Calculated properties

crystal	method	Cd-C distance to the leaving ligand in the reactant [Å]	total Wiberg-Mayer bond order to the leaving ligand	relaxed force constant of the bond that breaks [N/m]	Bader charge on the leaving ligand in the reactant [e]	electronic dissociation energy to unrelaxed fragments [kJ/mol]
gas-phase reaction CdMe → Cd + Me	PBE0-D3(BJ)	2.229	0.64	97	-0.28	78